Simulation summary

r²SCAN+rVV10 run on bare Ru(0001), reaction CoCp(CO)2 → C7H4CoO2* + H* (by C-H scission; CoCp(CO)2 = dicarbonyl(cyclopentadienyl)cobalt) at a full inhibitor layer of (dimethylamino)trimethylsilane (bound by SiMe3(NMe2) → SiC5H14N* + ½ H2; 1.9 per nm²), 1.57 nm² cell (remark: the inhibitors move aside, over an unknown barrier) finished: Bader charge of the reacting Ru atom at the transition state = 0.08 e, Bader charge of the reacting C atom at the transition state = -0.27 e, Bader charge of the reacting H atom at the transition state = 0.00 e